{"compound": "rhombohedral TaIr8Al27", "space_group": "R3m, #160", "system": "far pair", "method": "r2SCAN+SOC", "DOS near EF (about ±0.4 eV) [states/eV per atom]": 0.166}
{"compound": "tetragonal IrNi3CuAl5", "space_group": "P4mm, #99", "method": "OFR2", "DOS near EF (about ±0.4 eV) [states/eV per atom]": 0.335}
{"compound": "orthorhombic Ta7Mo", "space_group": "Pmmm, #47", "system": "neutral tantalum antisite on the molybdenum site, 32-atom cell", "method": "r2SCAN+D3(BJ)-ATM", "DOS near EF (about ±0.4 eV) [states/eV per atom]": 1.142}
{"compound": "triclinic Pt14BiSi20", "space_group": "P1, #1", "system": "close pair", "method": "HSE06", "DOS near EF (about ±0.4 eV) [states/eV per atom]": 0.220}